Calculated properties

The band of the antisymmetric deformation of CH3 bonded to O (6 modes per cell) at the reacting site after the step Hf-O-H* + Ti(OMe)4 → Hf-O-Ti(OMe)3* + MeOH (earlier: HfCl4 binds at O-H and loses Cl as HCl, then H2O replaces the grafted group's Cl with OH, releasing HCl (three times)) on Q³ α-cristobalite SiO2(101) surface (4.9 SiOH nm⁻²) (1.6 nm² per periodic cell) was studied in rev-vdW-DF2 (remark: such values missed their lab check in r2SCAN+rVV10; the product may have lower forms), where its intensity-weighted average harmonic wavenumber equals 1435 cm⁻¹.